Simulation summary

Ga₅Al₃As₆Sb₂ (Pm), neutral Al on the Sb site (next to 1 Al and 3 Ga), 32-atom host supercell, chemical potentials taken from the elemental phases; DFT-LDA (remark: doubtful: it includes the strain energy of another functional's geometry); defect formation energy 1.73 eV
NbCoPtAl (F222); GGA-PBEsol; spin polarization around the Fermi energy 26.45 %; Hill shear modulus 55.88 GPa; aggregate Young's modulus Y (VRH) 153.9 GPa; largest atomic spin magnetic moment 0.901 Bohr magnetons; Poisson's ratio from the Hill-averaged bulk and shear moduli 0.377; longitudinal sound speed in the polycrystalline material 5.093 km s⁻¹
Hg₂Zn₄SeTe₅ (P3m1), neutral Zn on the Hg site (next to 3 Se and 1 Te), periodic cell with 48 atoms; HSE; calculated largest E_g near the Fermi energy 0.631 eV; calculated gap between the highest occupied and lowest unoccupied levels 0.631 eV
Ta2Mn7FeCd2 (Pm); MACE-MPA-0 (machine-learned potential); Hill shear modulus 64.84 GPa; aggregate Young's modulus Y (VRH) 172.9 GPa; highest zone-center phonon frequency of the computed cell 247.0 cm⁻¹; alloy formation enthalpy from the F4̄3m parent compounds TaFe₄Cd and TaMn₄Cd 21.30 meV/atom; Poisson's ratio from the Hill-averaged bulk and shear moduli 0.334; longitudinal sound speed in the polycrystalline material 4.961 km s⁻¹
YHOSe (P2₁/m); HSE; volume per atom 16.8 Å³/atom
CaScIn₆ (P4/mmm), neutral vacant Sc site, periodic cell with 32 atoms; mBEEF; density of electronic states g(E) within roughly 0.4 eV on either side of the Fermi level 0.471 states/eV per atom
Co₂Al₅ (P6₃/mmc), Ag dopant on a Co site (12-fold site), substituted fraction x = 1/8; r²SCAN; unit-cell edge length a 7.677 Å; cell parameter along the c axis 7.603 Å; average nearest-neighbor distance at the 12-coordinate dopant site 2.716 Å; change in average atomic volume 2.971 %
TiSnS₄(110) surface (Imma), 10.0 Å thick; r²SCAN; E_vac − E_VBM 6.50 eV
LaRhSi(001) surface (P2₁3), 9.5 Å thick; HSE (remark: doubtful: it includes the strain energy of another functional's geometry); surface energy γ 1.44 J m-2
Zr₂CuP (Amm2), neutral Zr on the Cu site, periodic cell with 28 atoms; r²SCAN; density of electronic states g(E) within roughly 0.4 eV on either side of the Fermi level 0.563 states/eV per atom
Ac₂S₂Te(101̄1) surface (P3̄m1), 11.1 Å thick; HISS; calculated band-gap energy 1.82 eV
ZrSnSSe₃ (Pmn2₁), atomically thin sheet, 1-layer-thick film; r2SCAN+D3(BJ); average nearest-neighbor distance 2.611 Å; geometric thickness (center to center of the outermost atoms) 3.135 Å; unit-cell edge length a 3.757 Å; b 6.651 Å